{"formula": "reaction Ru(dmbd)* → Ru(CH3C(CH)C(CH2)CH3)* + H* on Ru/Si-terminated CsCl-type RuSi(110) precovered with 14.4 Si per nm²", "case": "0.97 nm² cell, dmbd: 2,3-dimethylbutadiene", "xc": "r2SCAN+rVV10//rev-vdW-DF2", "remark": "this method puts whole depositions too far uphill; the surface itself rearranges; an adsorbed state may be short-lived", "reaction energy (each species adsorbed separately) [eV]": 0.54}
{"formula": "Si(111) with a full monolayer of H in on-top sites", "case": "band of the rock of CH3 bonded to Si (the higher in wavenumber of 2 such; 3 modes per cell) at the reacting site after the step Si-H* + SiMe3(NMe2) → Si-SiMe3* + HNMe2, in-plane cell area of 1.2 nm²", "xc": "rev-vdW-DF2", "remark": "not checked against measurements; the product may have lower forms", "infrared intensity (per cell, field normal to the surface) [km/mol]": 62}